Relaxed structures from a DFT study of Zn on Nb's site at the 1/2⟨111⟩ 71° mixed dislocation in Nb (Im-3m)

They can include metastable forms and reference structures, such as a clean host or a free molecule. Learned potentials proposed many of the starting structures, and made any amorphous part.

The defect in the dipole's cell (Nb413Zn), relaxed in PBEsol with the first 225 atoms held:
414
Lattice="30.7444 0 -0.4724 1.2565 27.8429 0.4441 0 0 8.5031" pbc="T T T"
Nb 26.394 3.085 -0.128
Nb 18.149 3.307 -0.14
Nb 22.319 5.407 -0.131
Nb 30.457 5.461 -0.126
Nb 26.357 7.661 -0.135
Nb 18.396 7.866 -0.108
Nb 14.752 10.514 -0.018
Nb 10.872 8.431 0.123
Nb 10.966 13.136 0.099
Nb 14.827 15.341 0.065
Nb 7.105 10.689 0.186
Nb 3.557 7.941 0.307
Nb 3.998 3.44 0.402
Nb 8.165 5.905 0.442
Nb 8.289 1.437 0.559
Nb 16.674 1.158 0.729
Nb 12.51 3.631 0.707
Nb 20.915 3.177 0.809
Nb 29.146 3.159 0.826
Nb 25.023 5.361 0.81
Nb 16.885 5.607 0.83
Nb 29.027 7.71 0.813
Nb 21.031 7.76 0.818
Nb 17.26 10.335 0.872
Nb 13.279 8.176 0.956
Nb 13.538 13.018 1
Nb 9.66 15.501 1.049
Nb 13.57 17.788 1.04
Nb 9.613 20.188 1.047
Nb 13.65 22.444 1.043
Nb 9.574 24.763 1.041
Nb 5.377 26.858 0.972
Nb 9.675 10.825 1.059
Nb 13.706 26.983 1.07
Nb 6.088 8.137 1.176
Nb 2.453 5.571 1.292
Nb 2.664 1.147 1.396
Nb 6.842 3.615 1.421
Nb 11.069 1.441 1.576
Nb 19.48 0.996 1.702
Nb 15.344 3.463 1.724
Nb 11.181 5.919 1.677
Nb 23.657 3.092 1.754
Nb 27.733 5.382 1.756
Nb 19.61 5.498 1.765
Nb 23.688 7.681 1.753
Nb 15.797 7.991 1.822
Nb 19.812 10.186 1.781
Nb 12.248 10.722 1.935
Nb 16.075 12.85 1.887
Nb 8.502 8.416 1.996
Nb 8.373 13.119 2.012
Nb 12.254 15.465 1.982
Nb 16.162 17.668 1.966
Nb 8.328 17.838 1.99
Nb 12.283 20.17 1.993
Nb 16.358 22.355 1.983
Nb 8.236 22.465 1.99
Nb 12.312 24.758 1.993
Nb 16.486 26.857 2.045
Nb 8.168 26.983 1.956
Nb 4.601 10.456 2.142
Nb 0.938 7.81 2.226
Nb 1.182 3.284 2.259
Nb 5.244 5.707 2.257
Nb 5.489 1.309 2.388
Nb 9.678 3.696 2.482
Nb 13.861 1.32 2.578
Nb 26.394 3.085 2.706
Nb 18.149 3.307 2.694
Nb 22.319 5.407 2.704
Nb 30.457 5.461 2.708
Nb 14.103 5.736 2.703
Nb 26.357 7.661 2.7
Nb 18.396 7.866 2.727
Nb 14.752 10.515 2.816
Nb 10.966 13.136 2.933
Nb 14.827 15.341 2.9
Nb 10.952 17.855 2.938
Nb 14.94 20.092 2.929
Nb 10.946 22.489 2.937
Nb 6.821 24.687 2.921
Nb 15.053 24.675 2.938
Nb 10.939 27.037 2.932
Nb 10.872 8.432 2.958
Nb 7.105 10.689 3.02
Nb 3.557 7.941 3.141
Nb 3.998 3.44 3.236
Nb 8.165 5.905 3.276
Nb 8.289 1.437 3.393
Nb 12.509 3.631 3.541
Nb 16.674 1.158 3.563
Nb 20.915 3.177 3.643
Nb 25.023 5.361 3.644
Nb 29.027 7.71 3.647
Nb 29.146 3.159 3.66
Nb 16.885 5.607 3.665
Nb 21.031 7.76 3.652
Nb 17.26 10.335 3.706
Nb 13.28 8.177 3.79
Nb 13.538 13.018 3.834
Nb 5.377 26.858 3.806
Nb 9.676 10.825 3.894
Nb 9.66 15.501 3.884
Nb 13.57 17.788 3.875
Nb 9.613 20.188 3.881
Nb 13.65 22.444 3.878
Nb 9.574 24.763 3.875
Nb 13.706 26.983 3.904
Nb 6.088 8.137 4.011
Nb 2.453 5.571 4.126
Nb 2.664 1.147 4.23
Nb 6.842 3.615 4.256
Nb 11.069 1.441 4.411
Nb 19.48 0.996 4.537
Nb 11.181 5.919 4.512
Nb 23.656 3.092 4.588
Nb 15.344 3.463 4.558
Nb 27.733 5.382 4.591
Nb 19.61 5.498 4.599
Nb 23.688 7.681 4.587
Nb 19.812 10.186 4.616
Nb 15.797 7.991 4.657
Nb 16.075 12.85 4.722
Nb 8.502 8.416 4.83
Nb 12.248 10.722 4.769
Nb 8.373 13.119 4.846
Nb 12.254 15.465 4.816
Nb 16.162 17.668 4.8
Nb 8.328 17.838 4.824
Nb 12.283 20.17 4.828
Nb 16.358 22.355 4.817
Nb 8.236 22.465 4.825
Nb 12.312 24.758 4.828
Nb 8.168 26.983 4.79
Nb 16.486 26.857 4.879
Nb 4.601 10.456 4.977
Nb 1.182 3.284 5.094
Nb 5.244 5.707 5.091
Nb 0.938 7.81 5.06
Nb 5.489 1.309 5.222
Nb 9.678 3.696 5.316
Nb 13.861 1.319 5.412
Nb 26.393 3.085 5.54
Nb 18.149 3.307 5.528
Nb 22.319 5.407 5.538
Nb 30.457 5.461 5.543
Nb 14.103 5.736 5.537
Nb 26.357 7.661 5.534
Nb 18.396 7.866 5.561
Nb 14.752 10.514 5.65
Nb 14.827 15.341 5.734
Nb 10.872 8.432 5.792
Nb 10.966 13.136 5.768
Nb 10.952 17.856 5.772
Nb 14.94 20.092 5.763
Nb 10.947 22.489 5.772
Nb 6.821 24.687 5.755
Nb 15.053 24.675 5.772
Nb 10.939 27.037 5.767
Nb 7.105 10.689 5.855
Nb 3.557 7.941 5.976
Nb 3.998 3.44 6.071
Nb 8.165 5.905 6.11
Nb 8.289 1.437 6.228
Nb 16.674 1.158 6.397
Nb 12.51 3.63 6.376
Nb 20.914 3.177 6.478
Nb 29.146 3.159 6.495
Nb 25.023 5.361 6.478
Nb 16.885 5.607 6.499
Nb 29.027 7.71 6.481
Nb 21.031 7.76 6.487
Nb 17.26 10.335 6.54
Nb 13.28 8.177 6.625
Nb 5.377 26.858 6.64
Nb 9.676 10.825 6.728
Nb 13.538 13.018 6.668
Nb 9.66 15.502 6.718
Nb 13.57 17.788 6.709
Nb 9.613 20.188 6.715
Nb 13.65 22.444 6.712
Nb 9.574 24.763 6.71
Nb 13.706 26.983 6.739
Nb 6.088 8.137 6.845
Nb 2.453 5.571 6.96
Nb 2.664 1.147 7.064
Nb 6.842 3.615 7.09
Nb 11.069 1.441 7.245
Nb 11.181 5.919 7.346
Nb 19.48 0.996 7.371
Nb 23.656 3.092 7.422
Nb 15.344 3.463 7.393
Nb 27.733 5.382 7.425
Nb 19.61 5.498 7.433
Nb 23.687 7.681 7.422
Nb 19.812 10.186 7.45
Nb 15.797 7.991 7.491
Nb 12.248 10.722 7.603
Nb 16.075 12.85 7.556
Nb 16.162 17.668 7.634
Nb 8.168 26.983 7.624
Nb 8.502 8.416 7.665
Nb 8.373 13.119 7.68
Nb 12.254 15.465 7.651
Nb 8.328 17.838 7.658
Nb 12.283 20.17 7.662
Nb 16.358 22.355 7.652
Nb 8.236 22.465 7.659
Nb 12.312 24.758 7.662
Nb 16.486 26.857 7.713
Nb 4.601 10.456 7.811
Nb 1.182 3.284 7.928
Nb 5.244 5.707 7.926
Nb 0.938 7.81 7.894
Nb 5.489 1.31 8.056
Nb 13.861 1.32 8.246
Nb 9.678 3.696 8.15
Nb 14.103 5.736 8.371
Nb 10.952 17.855 8.606
Nb 14.94 20.092 8.598
Nb 10.947 22.489 8.606
Nb 6.821 24.687 8.589
Nb 15.053 24.675 8.607
Nb 10.939 27.037 8.601
Nb 22.267 0.867 -0.164
Nb 30.158 14.893 -0.199
Nb 30.586 0.981 -0.062
Nb 22.403 10.067 -0.126
Nb 30.251 10.11 -0.138
Nb 26.31 12.358 -0.136
Nb 18.604 12.677 -0.054
Nb 22.443 14.848 -0.081
Nb 18.725 17.52 0.041
Nb 19.069 22.244 0.081
Nb 3.26 12.769 0.236
Nb 23.433 24.227 0.181
Nb 19.288 26.699 0.179
Nb 27.678 26.386 0.341
Nb 27.736 21.86 0.415
Nb 28.874 17.165 0.728
Nb 25.208 19.469 0.71
Nb 25.031 0.804 0.808
Nb 25.018 10 0.809
Nb 28.898 12.426 0.795
Nb 21.148 12.518 0.849
Nb 24.993 14.711 0.823
Nb 21.248 17.351 0.928
Nb 17.377 15.183 0.969
Nb 17.574 19.982 1.023
Nb 21.829 22.116 1.025
Nb 5.512 22.387 1.044
Nb 1.213 24.391 0.989
Nb 5.802 12.966 1.116
Nb 5.72 17.736 1.055
Nb 1.702 19.899 1.104
Nb 17.812 24.549 1.051
Nb 1.964 15.073 1.161
Nb 26.283 24.122 1.243
Nb 22.104 26.537 1.157
Nb 2.079 10.262 1.253
Nb 30.467 26.516 1.355
Nb 30.705 22.12 1.512
Nb 31.374 17.386 1.617
Nb 27.588 14.753 1.731
Nb 27.541 19.421 1.731
Nb 27.798 0.854 1.785
Nb 27.641 10.016 1.757
Nb 23.718 12.396 1.77
Nb 23.76 17.165 1.799
Nb 19.907 15.008 1.863
Nb 20.184 19.857 1.919
Nb 4.503 15.266 2.046
Nb 4.282 20.033 2.002
Nb 24.73 21.929 2.019
Nb 20.608 24.396 2.011
Nb 4.038 24.562 1.966
Nb 0.722 12.577 2.181
Nb 24.902 26.402 2.152
Nb 29.112 24.203 2.317
Nb 30.172 14.873 2.645
Nb 29.893 19.682 2.628
Nb 22.266 0.867 2.669
Nb 22.403 10.067 2.708
Nb 30.252 10.11 2.696
Nb 26.313 12.357 2.699
Nb 26.311 17.052 2.695
Nb 30.587 0.985 2.771
Nb 18.603 12.677 2.78
Nb 22.44 14.848 2.754
Nb 22.714 19.692 2.777
Nb 2.549 26.693 2.822
Nb 18.724 17.522 2.874
Nb 6.944 20.137 2.936
Nb 19.075 22.24 2.912
Nb 2.767 22.276 2.944
Nb 7.068 15.427 2.954
Nb 3.154 17.575 2.985
Nb 23.444 24.224 3.012
Nb 19.289 26.699 3.012
Nb 3.263 12.767 3.071
Nb 27.682 26.39 3.176
Nb 27.762 21.907 3.278
Nb 25.029 0.806 3.643
Nb 25.02 10 3.645
Nb 28.898 12.422 3.631
Nb 25.005 14.728 3.645
Nb 28.856 17.167 3.573
Nb 25.14 19.445 3.565
Nb 21.147 12.518 3.686
Nb 17.378 15.183 3.804
Nb 21.245 17.346 3.76
Nb 1.212 24.391 3.819
Nb 5.721 17.737 3.89
Nb 1.679 19.895 3.938
Nb 17.578 19.982 3.853
Nb 21.845 22.124 3.858
Nb 5.511 22.386 3.878
Nb 17.814 24.548 3.885
Nb 5.803 12.966 3.951
Nb 1.966 15.073 3.991
Nb 22.105 26.536 3.992
Nb 2.08 10.258 4.087
Nb 26.284 24.137 4.077
Nb 30.475 26.523 4.194
Nb 30.698 22.107 4.347
Nb 31.363 17.387 4.461
Nb 27.799 0.856 4.621
Nb 27.643 10.016 4.59
Nb 23.721 12.398 4.601
Nb 27.606 14.75 4.576
Nb 23.747 17.163 4.648
Nb 19.908 15.012 4.697
Nb 27.442 19.446 4.663
Nb 20.198 19.858 4.765
Nb 4.288 20.035 4.84
Nb 20.607 24.401 4.841
Nb 4.033 24.562 4.799
Nb 4.502 15.265 4.881
Nb 24.749 21.94 4.856
Nb 0.725 12.576 5.016
Nb 24.905 26.405 4.989
Nb 29.111 24.206 5.151
Nb 22.266 0.869 5.505
Nb 22.404 10.07 5.542
Nb 30.253 10.109 5.532
Nb 26.312 12.36 5.535
Nb 30.174 14.863 5.463
Nb 26.284 17.053 5.535
Nb 29.872 19.687 5.484
Nb 30.587 0.984 5.607
Nb 18.604 12.677 5.614
Nb 22.445 14.849 5.586
Nb 22.716 19.699 5.623
Nb 18.727 17.521 5.709
Nb 19.076 22.244 5.746
Nb 2.549 26.694 5.658
Nb 7.069 15.429 5.789
Nb 3.148 17.579 5.814
Nb 6.943 20.137 5.769
Nb 2.769 22.271 5.773
Nb 23.435 24.236 5.841
Nb 19.288 26.701 5.846
Nb 3.262 12.767 5.907
Nb 27.683 26.394 6.013
Nb 27.736 21.879 6.132
Nb 28.866 17.168 6.399
Nb 25.15 19.505 6.447
Nb 25.031 0.805 6.479
Nb 25.02 10 6.478
Nb 28.899 12.424 6.465
Nb 21.15 12.519 6.518
Nb 25.012 14.743 6.49
Nb 17.377 15.183 6.637
Nb 21.243 17.352 6.6
Nb 5.719 17.736 6.723
Nb 17.578 19.981 6.686
Nb 21.819 22.127 6.691
Nb 5.513 22.388 6.71
Nb 1.208 24.388 6.654
Nb 17.813 24.549 6.719
Nb 5.802 12.967 6.785
Nb 1.963 15.072 6.829
Nb 1.672 19.898 6.771
Nb 22.104 26.541 6.825
Nb 2.08 10.26 6.921
Nb 26.28 24.123 6.897
Nb 30.469 26.517 7.028
Nb 30.71 22.11 7.182
Nb 31.37 17.392 7.29
Nb 27.642 10.015 7.425
Nb 23.718 12.396 7.433
Nb 27.592 14.748 7.405
Zn 27.538 19.351 7.447
Nb 27.798 0.854 7.455
Nb 19.908 15.01 7.531
Nb 23.755 17.174 7.477
Nb 20.177 19.864 7.597
Nb 4.034 24.56 7.633
Nb 4.503 15.266 7.715
Nb 4.298 20.037 7.666
Nb 24.663 21.978 7.69
Nb 20.607 24.399 7.678
Nb 24.904 26.403 7.822
Nb 0.722 12.575 7.854
Nb 29.094 24.179 7.987
Nb 29.946 19.709 8.293
Nb 26.307 17.055 8.366
Nb 22.732 19.695 8.454
Nb 2.548 26.692 8.491
Nb 7.068 15.428 8.623
Nb 3.155 17.576 8.646
Nb 6.946 20.137 8.608
Nb 2.778 22.278 8.608

The defect in the dipole's cell (Nb413Zn), relaxed in PBEsol with the first 219 atoms held:
414
Lattice="30.7444 0 -0.4724 1.2565 27.8429 0.4441 0 0 8.5031" pbc="T T T"
Nb 18.149 3.307 -0.14
Nb 22.319 5.407 -0.131
Nb 30.457 5.461 -0.126
Nb 26.357 7.661 -0.135
Nb 18.396 7.866 -0.108
Nb 22.403 10.064 -0.128
Nb 30.254 10.107 -0.138
Nb 18.601 12.674 -0.056
Nb 14.752 10.514 -0.018
Nb 10.872 8.431 0.123
Nb 10.966 13.136 0.099
Nb 14.827 15.341 0.065
Nb 7.105 10.689 0.186
Nb 3.557 7.941 0.307
Nb 3.998 3.44 0.402
Nb 8.165 5.905 0.442
Nb 8.289 1.437 0.559
Nb 16.674 1.158 0.729
Nb 12.51 3.631 0.707
Nb 16.885 5.607 0.83
Nb 29.027 7.71 0.813
Nb 21.031 7.76 0.818
Nb 25.02 9.994 0.808
Nb 21.147 12.513 0.847
Nb 17.26 10.335 0.872
Nb 13.279 8.176 0.956
Nb 13.538 13.018 1
Nb 17.373 15.18 0.97
Nb 9.66 15.501 1.049
Nb 13.57 17.788 1.04
Nb 9.613 20.188 1.047
Nb 13.65 22.444 1.043
Nb 9.574 24.763 1.041
Nb 9.675 10.825 1.059
Nb 5.803 12.966 1.114
Nb 13.706 26.983 1.07
Nb 6.088 8.137 1.176
Nb 2.453 5.571 1.292
Nb 2.082 10.26 1.252
Nb 6.842 3.615 1.421
Nb 11.069 1.441 1.576
Nb 15.344 3.463 1.724
Nb 11.181 5.919 1.677
Nb 19.61 5.498 1.765
Nb 23.688 7.681 1.753
Nb 15.797 7.991 1.822
Nb 27.645 10.01 1.756
Nb 19.812 10.186 1.781
Nb 12.248 10.722 1.935
Nb 16.075 12.85 1.887
Nb 8.502 8.416 1.996
Nb 8.373 13.119 2.012
Nb 12.254 15.465 1.982
Nb 16.162 17.668 1.966
Nb 8.328 17.838 1.99
Nb 12.283 20.17 1.993
Nb 16.358 22.355 1.983
Nb 12.312 24.758 1.993
Nb 16.486 26.857 2.045
Nb 8.168 26.983 1.956
Nb 4.601 10.456 2.142
Nb 0.938 7.81 2.226
Nb 5.244 5.707 2.257
Nb 5.489 1.309 2.388
Nb 9.678 3.696 2.482
Nb 13.861 1.32 2.578
Nb 18.149 3.307 2.694
Nb 22.319 5.407 2.704
Nb 30.457 5.461 2.708
Nb 14.103 5.736 2.703
Nb 26.357 7.661 2.7
Nb 18.396 7.866 2.727
Nb 22.403 10.064 2.706
Nb 30.254 10.107 2.697
Nb 14.752 10.515 2.816
Nb 18.601 12.674 2.778
Nb 10.966 13.136 2.933
Nb 14.827 15.341 2.9
Nb 10.952 17.855 2.938
Nb 14.94 20.092 2.929
Nb 10.946 22.489 2.937
Nb 15.053 24.675 2.938
Nb 10.939 27.037 2.932
Nb 10.872 8.432 2.958
Nb 7.105 10.689 3.02
Nb 7.068 15.429 2.952
Nb 3.557 7.941 3.141
Nb 3.998 3.44 3.236
Nb 8.165 5.905 3.276
Nb 8.289 1.437 3.393
Nb 12.509 3.631 3.541
Nb 16.674 1.158 3.563
Nb 29.027 7.71 3.647
Nb 25.02 9.994 3.643
Nb 16.885 5.607 3.665
Nb 21.031 7.76 3.652
Nb 17.26 10.335 3.706
Nb 21.147 12.513 3.681
Nb 13.28 8.177 3.79
Nb 13.538 13.018 3.834
Nb 17.373 15.18 3.804
Nb 9.676 10.825 3.894
Nb 5.803 12.967 3.948
Nb 9.66 15.501 3.884
Nb 13.57 17.788 3.875
Nb 9.613 20.188 3.881
Nb 13.65 22.444 3.878
Nb 9.574 24.763 3.875
Nb 13.706 26.983 3.904
Nb 6.088 8.137 4.011
Nb 2.453 5.571 4.126
Nb 2.081 10.26 4.086
Nb 6.842 3.615 4.256
Nb 11.069 1.441 4.411
Nb 11.181 5.919 4.512
Nb 15.344 3.463 4.558
Nb 19.61 5.498 4.599
Nb 23.688 7.681 4.587
Nb 27.644 10.01 4.591
Nb 19.812 10.186 4.616
Nb 15.797 7.991 4.657
Nb 16.075 12.85 4.722
Nb 8.502 8.416 4.83
Nb 12.248 10.722 4.769
Nb 8.373 13.119 4.846
Nb 12.254 15.465 4.816
Nb 16.162 17.668 4.8
Nb 8.328 17.838 4.824
Nb 12.283 20.17 4.828
Nb 16.358 22.355 4.817
Nb 12.312 24.758 4.828
Nb 8.168 26.983 4.79
Nb 16.486 26.857 4.879
Nb 4.601 10.456 4.977
Nb 5.244 5.707 5.091
Nb 0.938 7.81 5.06
Nb 5.489 1.309 5.222
Nb 9.678 3.696 5.316
Nb 13.861 1.319 5.412
Nb 18.149 3.307 5.528
Nb 22.319 5.407 5.538
Nb 30.457 5.461 5.543
Nb 14.103 5.736 5.537
Nb 26.357 7.661 5.534
Nb 22.403 10.064 5.54
Nb 30.254 10.107 5.531
Nb 18.396 7.866 5.561
Nb 18.601 12.674 5.613
Nb 14.752 10.514 5.65
Nb 14.827 15.341 5.734
Nb 10.872 8.432 5.792
Nb 10.966 13.136 5.768
Nb 7.069 15.429 5.786
Nb 10.952 17.856 5.772
Nb 14.94 20.092 5.763
Nb 10.947 22.489 5.772
Nb 15.053 24.675 5.772
Nb 10.939 27.037 5.767
Nb 7.105 10.689 5.855
Nb 3.557 7.941 5.976
Nb 3.998 3.44 6.071
Nb 8.165 5.905 6.11
Nb 8.289 1.437 6.228
Nb 16.674 1.158 6.397
Nb 12.51 3.63 6.376
Nb 16.885 5.607 6.499
Nb 29.027 7.71 6.481
Nb 21.031 7.76 6.487
Nb 25.02 9.994 6.477
Nb 17.26 10.335 6.54
Nb 21.147 12.513 6.516
Nb 13.28 8.177 6.625
Nb 17.373 15.18 6.638
Nb 9.676 10.825 6.728
Nb 13.538 13.018 6.668
Nb 9.66 15.502 6.718
Nb 13.57 17.788 6.709
Nb 9.613 20.188 6.715
Nb 13.65 22.444 6.712
Nb 9.574 24.763 6.71
Nb 13.706 26.983 6.739
Nb 6.088 8.137 6.845
Nb 5.803 12.967 6.783
Nb 2.082 10.26 6.921
Nb 2.453 5.571 6.96
Nb 6.842 3.615 7.09
Nb 11.069 1.441 7.245
Nb 11.181 5.919 7.346
Nb 15.344 3.463 7.393
Nb 19.61 5.498 7.433
Nb 23.687 7.681 7.422
Nb 27.644 10.01 7.425
Nb 19.812 10.186 7.45
Nb 15.797 7.991 7.491
Nb 12.248 10.722 7.603
Nb 16.075 12.85 7.556
Nb 16.162 17.668 7.634
Nb 8.168 26.983 7.624
Nb 8.502 8.416 7.665
Nb 8.373 13.119 7.68
Nb 12.254 15.465 7.651
Nb 8.328 17.838 7.658
Nb 12.283 20.17 7.662
Nb 16.358 22.355 7.652
Nb 12.312 24.758 7.662
Nb 16.486 26.857 7.713
Nb 4.601 10.456 7.811
Nb 5.244 5.707 7.926
Nb 0.938 7.81 7.894
Nb 5.489 1.31 8.056
Nb 13.861 1.32 8.246
Nb 9.678 3.696 8.15
Nb 14.103 5.736 8.371
Nb 7.068 15.429 8.62
Nb 10.952 17.855 8.606
Nb 14.94 20.092 8.598
Nb 10.947 22.489 8.606
Nb 15.053 24.675 8.607
Nb 10.939 27.037 8.601
Nb 22.263 0.864 -0.163
Nb 30.162 14.889 -0.203
Nb 30.59 0.992 -0.062
Nb 26.392 3.084 -0.132
Nb 26.317 12.354 -0.133
Nb 22.438 14.831 -0.082
Nb 18.715 17.519 0.046
Nb 19.083 22.246 0.086
Nb 3.261 12.769 0.234
Nb 23.475 24.206 0.203
Nb 19.296 26.694 0.182
Nb 27.68 26.394 0.341
Zn 27.908 22.003 0.396
Nb 28.855 17.203 0.733
Nb 25.028 0.808 0.809
Nb 20.914 3.178 0.81
Nb 29.144 3.158 0.822
Nb 25.023 5.359 0.808
Nb 28.904 12.426 0.793
Nb 25.011 14.714 0.823
Nb 25.089 19.371 0.811
Nb 21.22 17.339 0.937
Nb 17.576 19.988 1.023
Nb 21.869 22.114 1.045
Nb 5.51 22.384 1.032
Nb 1.217 24.396 0.966
Nb 5.375 26.857 0.968
Nb 5.717 17.737 1.051
Nb 1.67 19.896 1.074
Nb 17.821 24.546 1.053
Nb 1.958 15.074 1.151
Nb 22.113 26.526 1.165
Nb 26.294 24.134 1.26
Nb 30.469 26.52 1.34
Nb 2.662 1.146 1.393
Nb 30.73 22.104 1.486
Nb 31.363 17.382 1.599
Nb 19.484 0.995 1.702
Nb 27.597 14.746 1.737
Nb 27.476 19.561 1.716
Nb 27.792 0.857 1.781
Nb 23.654 3.092 1.753
Nb 27.733 5.381 1.755
Nb 23.723 12.384 1.766
Nb 23.727 17.116 1.825
Nb 19.899 15.005 1.862
Nb 20.176 19.862 1.933
Nb 4.038 24.56 1.948
Nb 4.5 15.269 2.041
Nb 4.288 20.032 1.99
Nb 8.235 22.466 1.989
Nb 20.63 24.386 2.024
Nb 24.762 21.915 2.067
Nb 0.722 12.576 2.178
Nb 24.893 26.418 2.172
Nb 1.18 3.283 2.257
Nb 29.11 24.208 2.279
Nb 30.163 14.887 2.632
Nb 29.9 19.655 2.605
Nb 22.267 0.863 2.676
Nb 26.391 3.082 2.701
Nb 26.316 12.349 2.7
Nb 26.305 17.04 2.696
Nb 30.584 0.981 2.763
Nb 22.438 14.83 2.751
Nb 22.696 19.681 2.808
Nb 2.552 26.693 2.812
Nb 18.715 17.52 2.88
Nb 6.945 20.136 2.932
Nb 19.083 22.246 2.919
Nb 2.781 22.266 2.921
Nb 6.82 24.685 2.916
Nb 3.147 17.578 2.97
Nb 23.479 24.214 3.029
Nb 19.296 26.695 3.018
Nb 3.261 12.771 3.068
Nb 27.673 26.387 3.164
Nb 27.828 21.945 3.275
Nb 25.029 0.81 3.648
Nb 20.913 3.176 3.643
Nb 25.023 5.361 3.642
Nb 28.904 12.424 3.63
Nb 28.848 17.173 3.566
Nb 25.107 19.398 3.62
Nb 29.145 3.158 3.655
Nb 25.01 14.708 3.658
Nb 21.223 17.34 3.773
Nb 1.207 24.385 3.788
Nb 5.374 26.855 3.802
Nb 5.719 17.736 3.885
Nb 1.679 19.894 3.911
Nb 17.574 19.988 3.857
Nb 21.864 22.115 3.884
Nb 5.512 22.384 3.869
Nb 17.82 24.547 3.886
Nb 1.96 15.07 3.987
Nb 22.109 26.527 4.004
Nb 26.299 24.129 4.088
Nb 2.662 1.145 4.225
Nb 30.476 26.535 4.18
Nb 30.721 22.119 4.311
Nb 31.366 17.379 4.442
Nb 19.482 0.994 4.538
Nb 27.791 0.862 4.612
Nb 23.654 3.094 4.588
Nb 27.732 5.382 4.588
Nb 23.722 12.384 4.601
Nb 27.602 14.747 4.572
Nb 27.461 19.476 4.591
Nb 19.899 15.005 4.696
Nb 23.727 17.119 4.656
Nb 20.177 19.864 4.768
Nb 4.287 20.029 4.826
Nb 8.236 22.465 4.822
Nb 4.038 24.558 4.782
Nb 4.502 15.267 4.875
Nb 24.814 21.916 4.89
Nb 20.627 24.387 4.857
Nb 0.724 12.574 5.013
Nb 24.898 26.408 4.994
Nb 1.182 3.282 5.09
Nb 29.127 24.222 5.121
Nb 29.883 19.711 5.412
Nb 22.265 0.863 5.512
Nb 26.393 3.084 5.536
Nb 26.317 12.352 5.536
Nb 30.166 14.884 5.471
Nb 26.296 17.036 5.531
Nb 30.584 0.986 5.599
Nb 22.437 14.832 5.587
Nb 22.698 19.678 5.639
Nb 2.559 26.693 5.643
Nb 18.715 17.519 5.714
Nb 2.774 22.27 5.75
Nb 3.147 17.581 5.804
Nb 6.943 20.137 5.767
Nb 19.083 22.248 5.753
Nb 6.822 24.687 5.751
Nb 3.263 12.768 5.903
Nb 23.478 24.209 5.872
Nb 19.297 26.693 5.851
Nb 27.675 26.404 6.011
Nb 27.847 21.98 6.093
Nb 28.856 17.203 6.411
Nb 25.03 0.809 6.48
Nb 20.916 3.174 6.478
Nb 29.145 3.16 6.491
Nb 25.022 5.36 6.477
Nb 28.906 12.425 6.464
Nb 25.013 14.715 6.492
Nb 25.104 19.407 6.473
Nb 21.221 17.34 6.605
Nb 1.223 24.41 6.634
Nb 5.375 26.857 6.634
Nb 5.716 17.735 6.719
Nb 1.667 19.898 6.75
Nb 17.575 19.988 6.69
Nb 21.859 22.113 6.713
Nb 5.512 22.385 6.703
Nb 17.819 24.545 6.722
Nb 1.96 15.074 6.818
Nb 22.116 26.526 6.837
Nb 26.308 24.142 6.928
Nb 30.493 26.553 7.002
Nb 2.664 1.147 7.061
Nb 30.737 22.144 7.133
Nb 31.367 17.384 7.274
Nb 19.483 0.992 7.37
Nb 23.657 3.089 7.422
Nb 27.733 5.381 7.422
Nb 23.723 12.386 7.435
Nb 27.602 14.754 7.411
Nb 27.448 19.531 7.424
Nb 27.798 0.868 7.451
Nb 19.899 15.005 7.53
Nb 23.726 17.119 7.49
Nb 20.177 19.862 7.604
Nb 4.04 24.561 7.618
Nb 4.501 15.267 7.71
Nb 4.288 20.035 7.659
Nb 24.764 21.916 7.732
Nb 8.235 22.465 7.657
Nb 20.63 24.387 7.691
Nb 0.724 12.577 7.847
Nb 24.915 26.387 7.841
Nb 1.181 3.284 7.923
Nb 29.151 24.28 7.945
Nb 29.884 19.728 8.258
Nb 26.307 17.061 8.366
Nb 22.701 19.68 8.47
Nb 2.558 26.697 8.484
Nb 3.145 17.583 8.637
Nb 6.943 20.137 8.601
Nb 2.764 22.272 8.589
Nb 6.82 24.687 8.587
